At the GGA-PBEsol level, Li4Mn2Br7Cl (P1) (close dopant pair) shows a net spin moment of the cell of 20 μB, a largest spin moment on one atom of 4.474 μB and an interaction energy of the pair (negative for attraction) of 0.014 eV.
According to GGA-PBEsol, the magnesium ruthenium arsenide MgRuAs (P-62m) (remark: without LO-TO splitting) has a top optical phonon of 304 cm-1.
At the r2SCAN+D3(BJ) level, the (100) surface plane of Ag2GeS2Se (Cmc2_1) (17.7 Å thin film) shows a surface energy of 0.34 J/m2.
At the BEEF-vdW level, a sheet of Zr3NbTe8 (R-3m) (1 layer) (remark: doubtful) shows a work function of 5.00 eV.
At the r²SCAN level, a neutral Vac(Si) center (site 1 of 3) in Mg3GeSi4N8 (C2) (32 atoms per supercell) shows a calculated gap between filled and empty levels of 0.318 eV.
At the HSE06+D3 level, an atomically thin sheet of Hf3TiS2Se6 (C2/m) (1 layer thick) shows a cleavage energy of 0.24 J/m2.
According to r2SCAN+rVV10, the vanadium nickel germanide VNiGe (Pnma) has a volume of 12.7 Å³/atom.
According to r2SCAN+rVV10, Ni9Ga3BC2 (P-3m1) (remark: doubtful: it includes the strain energy of another functional's geometry) has an energy of mixing from Ni3GaC and Ni3GaB in the Pm-3m structure of 0.161 meV/atom.
At the PET-MAD-S 1.6 (machine-learned potential) level, KPbF2Br (Cmcm) (remark: without LO-TO splitting) shows a top optical phonon of 333 cm-1.
According to LDA, a neutral Cd(Zn) center in CdZn3S3Te (R3m) (32-atom supercell, referenced to the pure elements) (remark: doubtful: it includes the strain energy of another functional's geometry) has a defect formation energy of 0.17 eV.
According to LDA, an atomically thin sheet of Li2TeI6 (R-3) (1 layer thick) has an electron affinity of 4.46 eV.
According to GGA-PBEsol, the (110) surface plane of Fe-Pt-Zn compound FePt2Zn (P4/mmm) (9.8 Å thin film) has a surface energy of 2.20 J/m2.
According to LC-ωPBE, a P(O) center in GeO (Pca2_1) (1 in every 16 substituted) (remark: doubtful) has a calculated widest gap near the Fermi level of 5.340 eV.
According to GGA-PBEsol, an O(N) center (site 2 of 8) in indium gallium aluminum nitride In5Ga2AlN8 (P3m1) (1 in every 24 substituted) has a substitution energy of -2.23 eV.
According to GGA-PBEsol, a neutral Vac(Te) center (site 1 of 3) in a sheet of WMoSeTe3 (36-atom supercell, referenced to the pure elements) has a defect formation energy of 2.37 eV.
According to rVV10, an atomically thin sheet of vanadium cadmium chloride V2CdCl6 (C2/m) (1 layer thick) (remark: not the ground state; doubtful) has a hole mass (harmonic mean over directions) of 3.943 m_e.
According to HSE, a (11-20) film of SrIrNiZn (about 8 Å thick) has a work function of 3.69 eV.
At the HSE level, the (100) surface plane of V-Mo compound V7Mo2 (C2/m) (4.5 Å thin film) shows a work function of 3.59 eV.
According to r2SCAN+D3(BJ), Mg5SbZn3S9 (P1) (pair in the middle configuration) (remark: doubtful: it includes the strain energy of another functional's geometry) has an interaction energy of the pair (negative for attraction) of -0.213 eV.
At the SevenNet-l3i5 (machine-learned potential) level, a Ta(Hf) center in a sheet of hafnium tin selenide HfSn2Se6 (1 in every 4 substituted) (remark: doubtful) shows a substitution energy of 1.20 eV.
According to TASK, a Cr(Si) center in thortveitite-type Y2Si2O7 (25% Cr doping) has a net spin moment of the cell of 2 μB and a largest spin moment on one atom of 1.977 μB.
At the GGA-PBEsol level, a Sn(Ge) center (4-fold site) in yttrium cobalt gallium germanide Y2Co4GaGe3 (C222) (1 in every 9 substituted) shows a substitution energy of 0.71 eV.
At the HSE level, the strontium zinc antimonide SrZnSb2 (P4/nmm) (remark: doubtful) shows a density of states within about 0.4 eV of the Fermi level of 0.107 states/eV per atom.
According to MEAM (force field), the Mn-Fe-Ni compound MnFe2Ni3 (P4/nmm) has a volume of 11.6 Å³/atom.